[DFT-r2SCAN] Ru (P63/mmc, no. 194), carbon interstitial at a coherent twin boundary (CTB) lying on (10-11): Q_Bader(C), lowest-energy fault site = -0.86 e, nearest-neighbour distance of C at the lowest-energy site in the fault = 1.988 Å, carbon Bader net charge away from the fault (bulk-like site) = -0.90 e, nearest-neighbor distance of C far from the fault = 1.997 Å, relaxation volume Ω_rel in the bulk-like region distant from the fault = 7.9 Å³
[rev-vdW-DF2//r²SCAN+rVV10] non-crystalline Si3N4 with 4.3 surface NH2 and 4.3 surface NH per square nanometer, bis(ethylcyclopentadienyl)ruthenium adsorbed on a full inhibitor layer of dichlorodimethylsilane (bound by SiMe2Cl2 + H* → SiC2H6Cl* + HCl; 2.6 per nm²), less one molecule per cell,, simulation cell cross-section 1.16 nm² (remark: not checked against measurements; one patch of a glass that a learned potential made; the slab has a lower form): non-dissociative adsorption energy (negative if bound) = -0.82 eV
[r²SCAN+rVV10] 6-atom Ag cluster on α-cristobalite SiO2(101) with 4.9 F per 100 Å², most stable isomer lying flat on the surface: min. d(Ag–Ag), intracluster = 2.64 Å, minimum distance to surface F atoms = 2.73 Å, cluster net charge from Bader analysis = 0.16 e, net spin magnetization of the cluster by Hirshfeld partitioning = 0.0 Bohr magnetons, adhesion energy relative to the free cluster frozen in its supported geometry (positive = bound) = 0.83 eV
[DFT-HSE06] an O vacancy near the interface of amorphous HfO2 on amorphous In3GaZn2O8, 0.4 Å into the amorphous HfO2 from interface 1, at a site bonded to 2 Hf + 1 In + 1 Zn (remark: one site in one model): total spin magnetic moment (q = +1) = 1 Bohr magnetons, shortest interatomic distance across the vacant site, Zn-In, for charge state q = +1 = 3.02 Å, largest local magnetic moment by Hirshfeld analysis, on In, charge state +1 = 0.32 Bohr magnetons
[HSE06 on r²SCAN geometries] low-density a-InGaZnO4 (ρ = 5.24 g/cm³), Ga atom (bonded to 4 O; 3.78 Å from the defect) at an O vacancy holding one H (charge -1; as H on metal; the missing O was bonded to 1 In, 2 Ga and 1 Zn; nearest metals Zn at 1.6 Å, In at 2.0 Å, Ga at 2.3 Å, In at 3.2 Å and Ga at 3.4 Å) (remark: such values missed their lab check; a learned potential made the glass; it may ionize in a larger cell; metals trap two of the electrons, and in HSE06 such forms are almost never as stable as charge +1): quadrupole interaction constant C_Q of the ⁷¹Ga nucleus = 14.2 MHz
[PBE0-D3(BJ)//ωB97X-D3(BJ)] gas-phase dissociative ionization e⁻ + SnH3Me → SnH3⁺ + CH3 + 2 e⁻ (remark: not checked against measurements): thermochemical threshold Eth(0 K) = 10.47 eV
[PBEsol on r²SCAN+rVV10 geometries] a free-standing (111) film of 5 cation layers cut from polar orthorhombic (Pca21) HfO2, polar axis c, with 3 H2O taken up on each face per 45 Å² cell (remark: not checked against measurements; includes the effect of the field from its faces' net charge): surface excess energy per unit area relative to the parent crystal and gaseous H2O at 0 K, averaged over both sides = 0.019 J/m2, formation energy relative to monoclinic P21/c bulk and gas-phase H2O at 0 K = 65.3 meV per cation
[HSE06-D3//r²SCAN+rVV10] B2H6 on the 2×1 reconstructed Si(100) surface terminated by one H per dimer atom, adsorbed as the whole molecule, 0.85 per square nanometre (remark: not checked against measurements): ΔE_ads (negative means binding) = -0.26 eV
[rev-vdW-DF2] CH2NH2(ads) → CH2NH(ads) + H(ads) on CoSi2(110) with mixed Co/Si termination: dTS(N-H), breaking bond = 1.49 Å, transition-state imaginary-mode wavenumber with immobile slab atoms, sign dropped = 1259 1/cm, net atomic Bader charges summed over the adsorbate in the transition state = -1.07 e, ΔE_ZPE‡ for the forward reaction = -0.23 eV
[DFT-r2SCAN] ZrO2 (P42/nmc, no. 137), tetragonal structure, in tension along [001], other stresses relaxed (remark: past the first instability in r2SCAN): lateral strain normal to both the tensile axis and [100] at 20% elongation = -1.3 %, lateral strain normal to both the tensile axis and [100] at 22.5% elongation = -1.4 %
[DFT-r2SCAN] fluorine-on-oxygen substitutional defect in amorphous indium-gallium-zinc oxide (In:Ga:Zn molar ratio of 1:3:6), O site originally coordinated by two Ga (1.82, 1.90 Å) and one Zn (2.02 Å), Fermi level at the CBM, referenced to ½F2 and ½O2 (remark: a learned potential made the glass; not checked against measurements; one site in one model): charged-state formation energy (q = +1) = -0.99 eV
[ωB97X-D3(BJ)] gaseous PHCl2⁻, doublet, anion of: dichlorophosphine: E_ZPE = 0.258 eV